Calculated properties

CdHgTe2, (001) film, about 12 Å thick (on the ordered crystal's own axes)
functional: HSE06
electron affinity χ: 3.60 eV

(010) ordered In<sub>0.2</sub>Ga<sub>0.4</sub>Al<sub>0.4</sub>P surface (Cm), 5.9 Å film
functional: HSE06
electron affinity χ: 4.76 eV

(110) BeCdSe<sub>2</sub> surface (I-42d), 8.0 Å film
functional: HLE16
electron affinity χ: 4.26 eV

(100) Ga<sub>6</sub>PAs<sub>5</sub> surface (C2), 11.9 Å film
functional: PBEsol+D3(BJ)
electron affinity χ: 4.09 eV

RbFeO6I (P312), (11-20) surface, 10.1 Å film
functional: vdW-DF-cx
electron affinity χ: 5.80 eV

(11-20) ordered Ga<sub>0.2</sub>Al<sub>0.8</sub>P<sub>0.4</sub>As<sub>0.6</sub> surface (R3m), 5.9 Å film
functional: PBEsol
electron affinity χ: 5.14 eV

In2PAs (Pmc21), (010) surface, 21.9 Å film
functional: LAK
electron affinity χ: 4.05 eV

In4GaAs5 (I-4), (100) surface, 19.0 Å film
functional: HSEsol
electron affinity χ: 3.79 eV